First-principles data

## zinc-blende GaAs, Ga_As-Ga_As pair, charge 0, spin 1, about Cs symmetry, nucleus: As with 4 Ga at 2.45 to 2.47 Å, 3.98 Å from the atom with the most spin
HSE06 hybrid DFT results
remark: the ground state is unsure
quadrupole coupling eQVzz/h of ⁷⁵As: -4.51 MHz
field-gradient asymmetry η: 0.87
net spin on the atom (in its Voronoi cell): 0.050 electrons
net s spin on the atom (in its PAW sphere): 0.002 electrons
net p spin on the atom (in its PAW sphere): 0.029 electrons